compound  space group  case  method  longest Ta bond length in the first coordination shell [Å]  strain component in the direction normal to (001) [%]
W₄Ta  C2/m  -1.2% biaxial strain in the (001) plane  DFT-PBEsol  2.784  1.097